First-principles data

Q: What does r2SCAN+rVV10 with HSE06 band edges give for monolayer phosphorene on Nb2CS2 (remark: this method failed a lab check: a barrier's change between two contacts, against spectra)?
A: The n-SBH is 1.303 eV and the p-SBH is 0.214 eV.

Task: estimate the r2SCAN+rVV10 with HSE06 band edges result for R-3m As(0001) on P-4m2 InGaSb2(100) [zincblende (110)] (remark: this method failed a lab check: a barrier's change between two metals on one substrate).
Answer: n-SBH -0.09 eV and p-SBH 0.21 eV

Task: estimate the r2SCAN+rVV10 with HSE06 band edges result for Ir(111) on a SrF2(111) substrate.
Answer: n-SBH 4.23 eV

Task: estimate the r2SCAN+rVV10 with HSE06 band edges result for cubic NiSi2(110) deposited on cubic La2Hf2O7(110) (remark: this method failed a lab check: a barrier's change between two metals on one substrate).
Answer: n-SBH 2.09 eV and p-SBH 3.81 eV

As measured, Pd on SiC (6H) has a Schottky barrier for electrons of 1.25 eV ((0001) face, n-type, laterally homogeneous, image-force lowering not corrected, BEEM).
Task: estimate the r2SCAN+rVV10 with HSE06 band edges result for Pd(001) on a 4H-type SiC(11−20) substrate.
Answer: n-SBH 1.86 eV

Task: estimate the r2SCAN+rVV10 with HSE06 band edges result for orthorhombic NiSi(011) deposited on trigonal SnS2(0001) (remark: this method failed a lab check: a barrier's change between two metals on one substrate).
Answer: n-SBH 0.94 eV and p-SBH 1.34 eV

Q: What does r2SCAN with HSE06 band edges give for the interface between V and β-Ga2O3(010) (remark: this method failed its lab check)?
A: The n-SBH is 0.14 eV and the p-SBH is 4.04 eV.

Q: What does r2SCAN+rVV10 with HSE06 band edges give for Ag(001) on a BaO-terminated BaTiO3(001) substrate?
A: The n-SBH is 2.12 eV.

Task: estimate the r2SCAN with hybrid band edges result for amorphous Ga0.9Si0.1O1.55 on 4H-SiC (remark: a learned potential made the glass; this method failed a lab check: barrier for electrons).
Answer: ΔEc (barrier for electrons) -0.673 eV

Task: estimate the r2SCAN+rVV10 with HSE06 band edges result for Pd(111) on a ZnTiO3(0001) substrate.
Answer: n-SBH 2.54 eV

Task: estimate the r2SCAN+rVV10 with HSE06 band edges result for Fm-3m Co2MnGe(110) on Pnma YScO3(001) (remark: this method failed a lab check: a barrier's change between two metals on one substrate).
Answer: n-SBH 3.02 eV and p-SBH 3.29 eV

Q: What does r2SCAN with HSE06 band edges give for TiAl3 on AlP(110) (remark: this method failed its lab check)?
A: The n-SBH is 0.61 eV and the p-SBH is 1.65 eV.

Q: What does DFT (r2SCAN) give for Y substituting for Ti at the interface between C49-TiSi2(010) and Si0.5Ge0.5(001) (1.62×10¹⁴ per cm²) (remark: an idealized interface; this method failed its lab check)?
A: The barrier height for electrons (ΦB,n) is 0.32 eV and the p-type SBH is 0.27 eV.

Q: What does r2SCAN with HSE06 band edges give for the interface between Sc3Si5 and SiGe(110)?
A: The n-SBH is 0.68 eV and the p-SBH is 0.36 eV.

Q: What does r2SCAN+rVV10 with HSE06 band edges give for tetragonal NbPd3(001) deposited on cubic GaP(100) (remark: this method failed a lab check: a barrier's change between two metals on one substrate)?
A: The n-SBH is 1.57 eV and the p-SBH is 0.64 eV.

Q: What does r2SCAN+rVV10 with HSE06 band edges give for P6/mmm NdGa2(10-12) on Fd-3m ZnRh2O4(100) (remark: this method failed a lab check: a barrier's change between two metals on one substrate; 4f levels left out)?
A: The n-SBH is 1.41 eV and the p-SBH is 1.53 eV.

Task: estimate the r2SCAN with HSE06 band edges result for the interface between Sr and Ge(001).
Answer: n-SBH 0.11 eV and p-SBH 0.55 eV

Task: estimate the r2SCAN+rVV10 with HSE06 band edges result for hexagonal Tm(10-10) deposited on orthorhombic Cu2CdSiSe4(110) (remark: this method failed a lab check: a barrier's change between two metals on one substrate; 4f levels left out).
Answer: n-SBH 0.20 eV and p-SBH 1.38 eV

Q: What does r2SCAN with hybrid band edges give for amorphous Mg0.8Nb0.2O1.11N0.12 on monolayer MoTe2 (remark: a learned potential made the glass; this method failed its lab check)?
A: The ΔEc (barrier for electrons) is 2.104 eV and the ΔEv (barrier for holes) is 1.933 eV.

Q: What does r2SCAN with HSE06 band edges give for the interface between YPt2 and Ge(001) (remark: this method failed its lab check)?
A: The n-SBH is 0.42 eV and the p-SBH is 0.23 eV.

Task: estimate the r2SCAN+rVV10 with HSE06 band edges result for cubic VN(100) deposited on cubic Cu3NbSe4(100) (remark: this method failed a lab check: a barrier's change between two metals on one substrate).
Answer: n-SBH 0.53 eV and p-SBH 1.62 eV

Task: estimate the hybrid DFT (HSE06) result for interfacial carbon impurity on silicon lattice sites, epitaxial CoSi2(111) on Si(111), type A (1.95×10¹⁴ per cm²) (remark: another sort of site lies lower; a lone dopant may differ; an idealized interface; the same calculation in r2SCAN failed its lab check).
Answer: barrier height for electrons (ΦB,n) 0.30 eV and p-type SBH 0.86 eV

Q: What does r2SCAN+rVV10 with HSE06 band edges give for tetragonal NbIr(110) deposited on tetragonal SrTiN2(001) (remark: this method failed a lab check: a barrier's change between two metals on one substrate)?
A: The n-SBH is -0.15 eV and the p-SBH is 2.06 eV.

Task: estimate the r2SCAN with HSE06 band edges result for Ta2Ni on H-terminated diamond(001) (remark: this method failed its lab check).
Answer: n-SBH 4.40 eV and p-SBH 0.90 eV